- gaseous TaF5(NHMe2), name: (dimethylamine)pentafluorotantalum: ωB97X-D3(BJ) shortest Ta-F distance (center to ligand) 1.864 Å, longest Ta-F distance (center to ligand) 1.896 Å, Ta-N distance 2.312 Å, smallest F-Ta-F angle 88 degrees, largest F-Ta-F angle 164 degrees, smallest F-Ta-N angle 79 degrees